Simulation summary

According to DFT (r2SCAN), Sn substituting for Bi in LiBi in P4/mmm (1 in 16) has a substitution energy of 0.22 eV.
At the DFT (r2SCAN) level, a Bi dopant on a Sr site (8-fold site) in monoclinic Sr2GeO4 in P2_1/c (1 in 8) shows a substitution energy of 6.50 eV.
According to hybrid DFT (HSE06), a Ba dopant on a La site (12-fold site) in monoclinic Cu3PdLa3 in C2 (1 in 15) has a substitution energy of 0.81 eV.
According to DFT (LDA), an Al dopant on a Si site in hexagonal RhLa2Si3 in P6/mmm (1 in 12) (remark: doubtful: it includes the strain energy of another functional's geometry) has a substitution energy of 0.88 eV.
According to SevenNet-l3i5 (machine-learned potential), Te substituting for Se in Mg6S5Se in C2/m (1 in 6) has a substitution energy of 1.37 eV.
According to SevenNet-l3i5 (machine-learned potential), a Cl dopant on a Se site (6-fold site) in monoclinic ZrPbK2Se4 in P2/m (1 in 16) has a substitution energy of -0.74 eV.
According to MACE-MPA-0 (machine-learned potential), a Mn dopant on a Fe site in skutterudite Fe4EuP12 (1 in 8) has a substitution energy of 0.36 eV.
At the DFT (PBEsol) level, a B dopant on a C site (next to 3 Nb and 1 Si) in trigonal Nb2TaSiC4 in P3m1 (1 in 16) shows a substitution energy of 0.70 eV.
At the hybrid DFT (HSE06) level, a Na dopant on a Zn site in wurtzite ZnO in P6_3mc (1 in 18) (remark: doubtful: it includes the strain energy of another functional's geometry) shows a substitution energy of 2.66 eV.
According to hybrid DFT (HSE06), Sc substituting for Y in YNiIn in P31m (1 in 9) has a substitution energy of 0.22 eV.
According to DFT (PBEsol), a F dopant on an O site in monoclinic BaRb2O2 in C2/m (1 in 14) has a substitution energy of -3.04 eV.
According to DFT (r2SCAN), a Ca dopant on a Mg site in cubic Mg2Si in Fm-3m (1 in 16) has a substitution energy of -0.18 eV.
According to DFT (r2SCAN), a Ca dopant on a Ta site (site 1 of 2) in orthorhombic IrTa in Pmma (1 in 12) has a substitution energy of 2.02 eV.
At the DFT (LDA) level, a La dopant on a Pu site in cubic BiPu in Fm-3m (1 in 16) (remark: doubtful: it includes the strain energy of another functional's geometry) shows a substitution energy of -1.34 eV.
According to hybrid DFT (HSE06), a Co dopant on a Cr site in cubic CrMo3 in Pm-3n (1 in 8) has a substitution energy of -0.21 eV.
At the hybrid DFT (HSE06) level, In substituting for Ni in V3Ni in Pm-3n (1 in 8) shows a substitution energy of 1.76 eV.
According to DFT (LDA), Tl substituting for Ga in MgIn9Ga2 in P4/mmm (1 in 4) (remark: doubtful: it includes the strain energy of another functional's geometry) has a substitution energy of -0.03 eV.
At the PET-MAD-S 1.6 (machine-learned potential) level, an Y dopant on a Sr site (16-fold site) in monoclinic Ag11Sr3 in C2/m (1 in 6) shows a substitution energy of 0.07 eV.
At the r²SCAN+rVV10 level, a Cl dopant on a Br site in monoclinic Pb2As3O6Br in P2_1/m (1 in 4) shows a substitution energy of -0.14 eV.
At the DFT (PBEsol) level, a Pb dopant on a Ge site (site 3 of 3) in triclinic Cu3K2Ge5O14 in P-1 (1 in 5) shows a substitution energy of 3.34 eV.
At the r²SCAN+SOC level, a Ta dopant on a Sc site (10-fold site) in monoclinic FeSc3Si3 in C2/m (1 in 18) (remark: doubtful: it includes the strain energy of another functional's geometry) shows a substitution energy of 0.78 eV.
At the r²SCAN+D4 level, Si substituting for As (site 2 of 3) in Al4PAs3 in P3m1 (1 in 12) shows a substitution energy of 2.42 eV.
At the hybrid DFT (HSE06) level, an Ag dopant on an Ir site (site 1 of 2) in tetragonal Al2CuIr2MnZr2 in P-4m2 (1 in 8) shows a substitution energy of 2.76 eV.
At the MACE-MPA-0 (machine-learned potential) level, a Re dopant on a Sn site in tetragonal SnSr2O4 in P4_2/ncm (1 in 4) shows a substitution energy of 1.32 eV.
According to PET-OMAD-S (machine-learned potential), an Au dopant on a Hg site in orthorhombic Hg2Ba in Imma (1 in 16) has a substitution energy of 0.16 eV.
At the DFT (r2SCAN) level, a Nb dopant on a Sc site in tetragonal ScLaMg6 in P4/mmm (1 in 4) shows a substitution energy of 1.79 eV.
According to DFT (PBEsol), a Mg dopant on a Ti site in cubic Rh7Ti in Fm-3m (1 in 4) (remark: doubtful) has a substitution energy of 1.38 eV.
At the hybrid DFT (HSE06) level, a Cu dopant on a Fe site in rhombohedral CoFe3Si4 in R3 (1 in 12) (remark: doubtful: it includes the strain energy of another functional's geometry) shows a substitution energy of 0.92 eV.
According to DFT (PBEsol), Pt substituting for Ni in Ru2NiB2 in P4/mbm (1 in 8) has a substitution energy of 0.97 eV.
According to hybrid DFT (HSE06), a Ni dopant on a Pd site (4-fold site) in orthorhombic ZnPd3Sr2Si4 in C222 (1 in 9) has a substitution energy of 0.96 eV.
According to PET-MAD-S 1.6 (machine-learned potential), a Sr dopant on a Ca site (next to 6 Au and 2 Pd) in monoclinic Au5PdCa6 in C2/m (1 in 18) has a substitution energy of 0.21 eV.
According to PET-OMat-S (machine-learned potential), an As dopant on a Sb site in orthorhombic InMg2SbN4 in Pmn2_1 (1 in 4) has a substitution energy of -0.40 eV.